Simulation summary

## AlB2-type zirconium diboride in P6/mmm, No. 191, +2.25% shear, axes [11-20] and [1-100]
HSE12+SOC results
theoretical bandgap energy: 0.00 eV

## AlGa2InAs4 in Amm2, No. 38, -3% [100] uniaxial strain, lateral dimensions fixed
DFT-r2SCAN results
theoretical bandgap energy: 0.74 eV

## GaBiO3 in Cm, No. 8
DFT-PBEsol results
theoretical bandgap energy: 2.06 eV

## In2Rh3Sc2 in R-3m, No. 166
HSE12s results
theoretical bandgap energy: 0.00 eV

## MgK2GeS4 in I-42m, No. 121
DFT-HSE06 results
theoretical bandgap energy: 4.08 eV

## HgYCsF6 in P312, No. 149, +2% [0001] uniaxial strain, lateral dimensions fixed
DFT-HSE06 results
theoretical bandgap energy: 5.42 eV

## Cd3Hg2S4Te in R3m
DFT-HSE06 results
theoretical bandgap energy: 0.00 eV

## ferroelectric lithium niobate
GW (G0W0@HSE06) results
theoretical bandgap energy: 5.69 eV
experimental value: band gap 4.19 eV (ultraviolet reflectivity)